Computed values

Crystal & System & Functional & Remark & Result \\
\hline
Si_S point defect in suspended monolayer 2H-MoS$_2$ & - & HSE06 & such sites, shapes and spins missed their lab check & net magnetic moment from spin at q = -2 0.0 Bohr magnetons; nearest-neighbor Si–Mo distance in charge state -2 2.56 angstrom; Bader partial charge on the Si atom, cell charge -2 0.11 e \\
near-interface oxygen vacancy at SiO$_2$/4H-SiC(1$\bar{1}$00) & 2.6 Å into the amorphous SiO2 from interface 2, at a site bonded to 2 Si & HSE06 & one site in one model & total spin magnetisation in charge state +2 0.00 Bohr magnetons; shortest distance between Si atoms on opposite sides of the vacancy, charge state +2 4.03 angstrom \\
dangling bond on a Ga atom back-bonded to two As and one O, near the interface between Al$_2$O$_3$ and GaAs(001) terminated by Ga & 0.5 Å into the GaAs from interface 2, the lower cation-terminated (001) face of GaAs against Al2O3 & HSE06 & one site in one model & total spin magnetisation in charge state +1 0.00 Bohr magnetons; d$_{min}$ of the Ga atom (bond to O, q = +1) 1.822 angstrom; IAO partial charge on Ga (charge state +1) 0.59 e \\
missing Si atom close to the Si$_4$O$_5$N$_2$/Si(001) heterointerface & 1.8 Å into the Si from interface 2, at a site bonded to 4 Si & HSE06 & one site in one model & total spin magnetisation in charge state 0 0.00 Bohr magnetons; shortest distance between Si atoms on opposite sides of the vacancy, charge state 0 3.11 angstrom \\
V_O with added N near the a-Al$_2$O$_3$/a-SiO$_2$ interface & 0.6 Å into the amorphous Al2O3 from interface 1 & HSE06 & one site in one model & total spin magnetisation in charge state +1 0.00 Bohr magnetons; d$_{min}$ of the N atom (bond to O, q = +1) 1.475 angstrom; IAO partial charge on N (charge state +1) -0.69 e \\
regular Si-Si bond with added 2 H near the interface of SiO2 on Si(001) & 0.2 Å into the amorphous SiO2 from interface 2 & HSE06 & one site in one model; the passivant doesn't stay bonded at the defect & total spin magnetisation in charge state +2 0.00 Bohr magnetons \\
V_O with added N near the a-SiO$_2$/a-InGaZnO$_4$ interface & 1.2 Å into the amorphous InGaZnO4 from interface 2 & HSE06 & one site in one model & total spin magnetisation in charge state +1 0.00 Bohr magnetons; d$_{min}$ of the N atom (bond to O, q = +1) 1.462 angstrom; IAO partial charge on N (charge state +1) -0.62 e \\
V_O near the a-Al$_2$O$_3$/a-In$_3$GaZn$_2$O$_8$ interface & 0.6 Å into the amorphous In3GaZn2O8 from interface 2, at a site bonded to 1 Al + 1 Ga + 1 In & HSE06 & one site in one model & total spin magnetisation in charge state +1 1 Bohr magnetons; minimum Al-In distance across the vacancy (q = +1) 3.46 angstrom; largest atomic Hirshfeld spin population, on In, charge state +1 0.32 Bohr magnetons \\